Calculated properties

detailed balance with unit sticking on rev-vdW-DF2 gives Zr(N(CH3)2)3Cp adsorbed on Al-terminated D023-ZrAl3(110) (remark: this method missed its lab check on binding energies) a log10 of the desorption rate constant in s⁻¹ at 200 °C of 5.0, a log10 of the desorption rate constant in s⁻¹ at 300 °C of 7.8 and a log10 of the desorption rate constant in s⁻¹ at 400 °C of 9.8.

detailed balance with unit sticking on rev-vdW-DF2 predicts that CH3CHCHC(CH3)O adsorbed on RuAl(110) exposing both Al and Ru atoms (remark: this method missed its lab check on binding energies) has a log10 of the desorption rate constant in s⁻¹ at 200 °C of -6.4, a log10 of the desorption rate constant in s⁻¹ at 300 °C of -1.9 and a log10 of the desorption rate constant in s⁻¹ at 400 °C of 1.2.

detailed balance with unit sticking on rev-vdW-DF2 predicts that CH3CH(CH3)CH3(ads) on Ni2Al3(10-11) with Al termination (remark: this method missed its lab check on binding energies) has a log10 of the desorption rate constant in s⁻¹ at 200 °C of 11.3, a log10 of the desorption rate constant in s⁻¹ at 300 °C of 11.9 and a log10 of the desorption rate constant in s⁻¹ at 400 °C of 12.3.

detailed balance with unit sticking on optB88-vdW//rev-vdW-DF2 predicts that Al(N(CH3)2)2(acac) adsorbed on Al/Cu-terminated η2-CuAl(001) (axes b < c < a) (acac: acetylacetonate) (remark: the same calculation in rev-vdW-DF2 missed its lab check on binding energies) has a log10 of the desorption rate constant in s⁻¹ at 200 °C of -14.3, a log10 of the desorption rate constant in s⁻¹ at 300 °C of -8.0 and a log10 of the desorption rate constant in s⁻¹ at 400 °C of -3.6.